We ran r2SCAN on Sc6Pt5Ag [Immm] and found that its interband ε$_2$ at 3 eV is 3.7 and its interband ε$_2$ at 5 eV is 17.
We ran r2SCAN on YSc5Rh4 [P4/mmm] and found that its interband ε$_2$ at 3 eV is 7.6 and its interband ε$_2$ at 5 eV is 10.
When B33 NiTi is calculated with r2SCAN, the interband ε$_2$ at 0.5 eV is 60, the interband ε$_2$ at 0.75 eV is 58, the interband ε$_2$ at 1 eV is 49, the interband ε$_2$ at 1.25 eV is 39, the interband ε$_2$ at 1.5 eV is 26 and the interband ε$_2$ at 2 eV is 21.
When AuBaGe$_2$ [No. 63] is calculated with r2SCAN, the interband ε$_2$ at 3 eV is 11 and the interband ε$_2$ at 5 eV is 6.1.
When AgF [No. 221] is calculated with r2SCAN, the interband ε$_2$ at 0.5 eV is 0.00, the interband ε$_2$ at 0.75 eV is 0.01, the interband ε$_2$ at 1 eV is 0.38, the interband ε$_2$ at 1.25 eV is 0.83, the interband ε$_2$ at 1.5 eV is 1.1 and the interband ε$_2$ at 2 eV is 1.4.
We ran r2SCAN on ZnAuCu [No. 107] and found that its interband ε$_2$ at 3 eV is 6.2 and its interband ε$_2$ at 5 eV is 5.0.
We ran r2SCAN on Sn$_3$Zn$_4$AgSr$_2$ [No. 115] and found that its interband ε$_2$ at 3 eV is 17 and its interband ε$_2$ at 5 eV is 5.4.
We ran r2SCAN on Sn$_4$PdIr$_3$Mg$_2$ [No. 115] and found that its interband ε$_2$ at 3 eV is 9.3 and its interband ε$_2$ at 5 eV is 6.8.
When Nb$_2$Ta$_5$Ti [No. 139] is calculated with r2SCAN, the interband ε$_2$ at 3 eV is 17 and the interband ε$_2$ at 5 eV is 18.
When CuIr$_2$Mg$_8$ [No. 12] is calculated with r2SCAN, the interband ε$_2$ at 3 eV is 11 and the interband ε$_2$ at 5 eV is 3.9.
When CaIrGa3Al [Pmma] is calculated with r2SCAN, the interband ε$_2$ at 3 eV is 19 and the interband ε$_2$ at 5 eV is 8.6.
When Os$_2$YbSi$_2$ [No. 139] is calculated with r2SCAN, the interband ε$_2$ at 0.5 eV is 79, the interband ε$_2$ at 0.75 eV is 45, the interband ε$_2$ at 1 eV is 24, the interband ε$_2$ at 1.25 eV is 17, the interband ε$_2$ at 1.5 eV is 14 and the interband ε$_2$ at 2 eV is 11.
We ran r2SCAN on ZrTiNi4 [F-43m] and found that its interband ε$_2$ at 0.5 eV is 72, its interband ε$_2$ at 0.75 eV is 63, its interband ε$_2$ at 1 eV is 62, its interband ε$_2$ at 1.25 eV is 68, its interband ε$_2$ at 1.5 eV is 45 and its interband ε$_2$ at 2 eV is 26.
When MnLaSi$_2$ [No. 63] is calculated with r2SCAN, the interband ε$_2$ at 3 eV is 13 and the interband ε$_2$ at 5 eV is 9.5.
We ran r2SCAN on Sn$_2$Pd$_4$YLa [No. 166] and found that its interband ε$_2$ at 0.5 eV is 36, its interband ε$_2$ at 0.75 eV is 26, its interband ε$_2$ at 1 eV is 16, its interband ε$_2$ at 1.25 eV is 13, its interband ε$_2$ at 1.5 eV is 11 and its interband ε$_2$ at 2 eV is 10.
When Pt$_4$Pd$_3$Ge [No. 139] is calculated with r2SCAN, the interband ε$_2$ at 3 eV is 14 and the interband ε$_2$ at 5 eV is 6.0.
When Al$_3$Ag$_5$ [No. 1] is calculated with r2SCAN, the interband ε$_2$ at 3 eV is 9.1 and the interband ε$_2$ at 5 eV is 3.7.
We ran r2SCAN on AlZr$_3$Hf$_3$Sb$_2$ [No. 189] and found that its interband ε$_2$ at 3 eV is 14 and its interband ε$_2$ at 5 eV is 7.8.
We ran r2SCAN on Ir$_2$BaGe$_2$ [No. 139] and found that its interband ε$_2$ at 0.5 eV is 18, its interband ε$_2$ at 0.75 eV is 16, its interband ε$_2$ at 1 eV is 15, its interband ε$_2$ at 1.25 eV is 17, its interband ε$_2$ at 1.5 eV is 18 and its interband ε$_2$ at 2 eV is 13.
When Sc$_2$CSe [No. 194] is calculated with r2SCAN, the interband ε$_2$ at 3 eV is 6.9 and the interband ε$_2$ at 5 eV is 9.7.
When GaNiMnTi [No. 216] is calculated with r2SCAN, the interband ε$_2$ at 3 eV is 15 and the interband ε$_2$ at 5 eV is 9.6.
When YMgPt [Pnma] is calculated with r2SCAN, the interband ε$_2$ at 0.5 eV is 68, the interband ε$_2$ at 0.75 eV is 52, the interband ε$_2$ at 1 eV is 39, the interband ε$_2$ at 1.25 eV is 31, the interband ε$_2$ at 1.5 eV is 24 and the interband ε$_2$ at 2 eV is 17.
When ZnCoMn$_2$N [No. 123] is calculated with r2SCAN, the interband ε$_2$ at 0.5 eV is 46, the interband ε$_2$ at 0.75 eV is 33, the interband ε$_2$ at 1 eV is 21, the interband ε$_2$ at 1.25 eV is 17, the interband ε$_2$ at 1.5 eV is 16 and the interband ε$_2$ at 2 eV is 16.
When Ga$_4$ZnIr$_3$Y$_2$ [No. 115] is calculated with r2SCAN, the interband ε$_2$ at 0.5 eV is 72, the interband ε$_2$ at 0.75 eV is 59, the interband ε$_2$ at 1 eV is 38, the interband ε$_2$ at 1.25 eV is 27, the interband ε$_2$ at 1.5 eV is 24 and the interband ε$_2$ at 2 eV is 14.